DFT results

the reaction CCN* → CN* + C* on Co/Si-terminated CoSi(100) by rev-vdW-DF2 (remark: not checked against measurements; the surface itself rearranges) -> energy change of the surface reaction, each species adsorbed on its own 0.60 eV
H-transfer step from adsorbed NH3 to the Mo(321) surface, NH3* → NH2* + H* by optB88-vdW//rev-vdW-DF2 (remark: not checked against measurements) -> energy change of the surface reaction, each species adsorbed on its own -1.31 eV
the reaction Ni(PF3)2* → Ni(PF3)* + PF3* on Al/Ni-terminated NiAl(110) by rev-vdW-DF2 (remark: this method puts whole depositions too far uphill) -> energy change of the surface reaction, each species adsorbed on its own 0.34 eV
SiHCl* → SiCl* + H* on Ni/Si-terminated NiSi(111) by RPBE//rev-vdW-DF2 (remark: not checked against measurements) -> energy change of the surface reaction, each species adsorbed on its own -0.76 eV
Ge(100) 2×1 with both atoms of every dimer bearing one Cl, etch step (*Ge)2GeCl2 → the surface without it + GeCl2(g) (GeCl2 leaving; once the site has reacted with 1 HCl), 1.28 nm² slab cell by r2SCAN+rVV10 (remark: not checked against measurements; includes the strain of a crowded layer) -> energy change of the surface reaction up to the adsorbed products, without desorption 1.19 eV
AlH2(CH3)* → AlH(CH3)* + H* on Al/Ir-terminated IrAl(110) by optB88-vdW//rev-vdW-DF2 (remark: this method puts whole depositions too far uphill; a bond is so stretched that an adsorbate may be little more than its pieces) -> energy change of the surface reaction, each species adsorbed on its own -0.22 eV
the reaction CH3CH* → CH2CH* + H* on Ni(111) by optB88-vdW//rev-vdW-DF2 (remark: not checked against measurements) -> energy change of the surface reaction, each species adsorbed on its own -0.01 eV
SiCl2(ads) → SiCl(ads) + Cl(ads) on TiSi(210) (Si termination, b < c < a setting) by rev-vdW-DF2 (remark: not checked against measurements) -> energy change of the surface reaction, each species adsorbed on its own 0.00 eV
amorphous WO3 with 4.1 OH/nm² (model of the native oxide on W), reaction O-H* + Ru(acac)3 → O-Ru(acac)2* + Hacac (Ru(acac)3 = tris(acetylacetonato)ruthenium), in-plane cell area 1.46 nm² by HSE06-D3(BJ)//r2SCAN+rVV10 (remark: not checked against measurements; one patch of a glass that a learned potential made) -> reaction energy from the separated reactants to the separated products -1.18 eV
wurtzite CoO(0001) with 5.7 bridging OH per nm² (a model of cobalt's native oxide), reaction Mo(CO)6 → Mo(CO)5* + CO, 1.40 nm² cell by optB88-vdW//r2SCAN+rVV10 (remark: not checked against measurements; this method nearly closes the oxide's gap) -> adsorbed-product state energy with respect to the isolated reactants -0.29 eV, reaction energy from the separated reactants to the separated products 0.24 eV, by-product desorption energy 0.53 eV
surface reaction SiHF3* → SiF3* + H* on the Ni-terminated δ-Ni2Si(100) surface (axes b < a < c) by r2SCAN+rVV10//rev-vdW-DF2 (remark: not checked against measurements) -> energy change of the surface reaction, each species adsorbed on its own -0.01 eV
H-transfer step from adsorbed CH3CHO to the Ir(111) surface, CH3CHO* → CH3CO* + H* by RPBE//rev-vdW-DF2 (remark: not checked against measurements) -> energy change of the surface reaction, each species adsorbed on its own -0.96 eV
a-TiO2 (4.1 OH/nm²), reaction O-[C3H9Si]* + Hf(NMe2)4 → O-Hf(NMe2)3* + [C3H9Si]NMe2 (Hf(NMe2)4 = tetrakis(dimethylamido)hafnium) at a full inhibitor layer of (dimethylamino)trimethylsilane (bound by SiMe3(NMe2) + H* → SiC3H9* + C2H7N; 3.4 per nm²), in-plane cell area 1.46 nm² by optB88-vdW//r2SCAN+rVV10 (remark: not checked against measurements; one patch of a glass that a learned potential made) -> adsorbed-product state energy with respect to the isolated reactants -0.51 eV, reaction energy from the separated reactants to the separated products -0.56 eV
transformation of surface-bound MoO2(NH)Cl2 into surface-bound MoO2(HCl)NCl on the Mo/N-terminated (001) facet of β-phase Mo2N by r2SCAN+rVV10//rev-vdW-DF2 (remark: this method puts whole depositions too far uphill) -> energy change of the surface reaction, each species adsorbed on its own 1.29 eV
bare W(110), reaction Ta(NMe2)5 → Ta(NMe2)4* + NMe2* (Ta(NMe2)5 = pentakis(dimethylamido)tantalum) at a full inhibitor layer of butanethiol (bound by BuSH → C4H9* + S* + ½ H2; 2.7 per nm²), 1.48 nm² cell by optB88-vdW//r2SCAN+rVV10 (remark: not checked against measurements; a product has no bond to the surface, and might desorb; the inhibitors move aside, over an unknown barrier) -> adsorbed-product state energy with respect to the isolated reactants -0.25 eV
surface reaction CH3C(C)CHC(C)CH3_ads → CH3C(C)CH_ads + CH3CC_ads over Ru(0001) by RPBE//rev-vdW-DF2 (remark: not checked against measurements) -> energy change of the surface reaction, each species adsorbed on its own 0.40 eV
Si(110) surface with all other surface sites capped by H, reaction SiH2Cl* + H* → SiH2* + HCl(g) (elimination from an adsorbed fragment; the group's Cl leaves with the other site's H) at two bonded surface atoms (Ge-SiH2Cl and Ge-H), in-plane supercell area 1.25 nm² by rev-vdW-DF2//r2SCAN+rVV10 (remark: not checked against measurements; the path's product lies well above the lowest) -> reaction energy including product desorption 2.47 eV
alpha-cristobalite SiO2 (101) surface, single silanol coverage 4.9 /nm², reaction O-Mo(NMe2)3* → O-Mo(NMe2)(NMeCH2)* + HNMe2 (hydrogen transfer between ligands; following O-H* + Mo(NMe2)4 → O-Mo(NMe2)3* + HNMe2; the grafted Mo is bonded to one O of the surface), in-plane supercell area 1.63 nm² by rev-vdW-DF2//r2SCAN+rVV10 (remark: not checked against measurements) -> reaction energy including product desorption 1.62 eV, pre-desorption reaction energy (to adsorbed products) 0.67 eV, product desorption energy 0.95 eV
the reaction Si(CH3)2(OCH(CH2N(CH3)2)(CH3))* → dmap* + Si(CH3)2* on Cu(111), dmap: 1-dimethylamino-2-propoxide by RPBE//rev-vdW-DF2 (remark: not checked against measurements) -> energy change of the surface reaction, each species adsorbed on its own 0.72 eV
the reaction Al(N(CH3)2)3I* → Al(N(CH3)2)2I* + N(CH3)2* on Al-terminated θ-CuAl2(001) by RPBE//rev-vdW-DF2 (remark: this method puts whole depositions too far uphill) -> energy change of the surface reaction, each species adsorbed on its own -0.40 eV
the reaction CH3OH* → CH2OH* + H* on Si-terminated tetragonal MoSi2(112) by rev-vdW-DF2 (remark: not checked against measurements) -> energy change of the surface reaction, each species adsorbed on its own -0.35 eV
a-Al2O3 (7.2 OH/nm²), reaction O-H* + Ru(EtCp)2 → O-Ru(EtCp)* + EtCpH (Ru(EtCp)2 = bis(ethylcyclopentadienyl)ruthenium) at a full inhibitor layer of bis(dimethylamino)dimethylsilane (bound by SiMe2(NMe2)2 + H* → SiC4H12N* + C2H7N; 1.8 per nm²), less one molecule per cell,, in-plane cell area 1.11 nm² by HSE06-D3(BJ)//r2SCAN+rVV10 (remark: not checked against measurements; one patch of a glass that a learned potential made; the slab has a lower form) -> adsorbed-product state energy with respect to the isolated reactants 0.62 eV, reaction energy from the separated reactants to the separated products 1.45 eV
the reaction CH3CH2CH2* → CH3CH2CH* + H* on Si-terminated PtSi(011) (axes b < a < c) by rev-vdW-DF2 (remark: not checked against measurements) -> energy change of the surface reaction, each species adsorbed on its own 0.75 eV
H loss from cyclo[C(CH3)CH2CH2CH2CH]* to the surface, giving cyclo[C(CH3)CH2CH2CHCH]* + H*, on Al/Sc-terminated Al3Sc(111) by r2SCAN+rVV10//rev-vdW-DF2 (remark: not checked against measurements) -> energy change of the surface reaction, each species adsorbed on its own -0.16 eV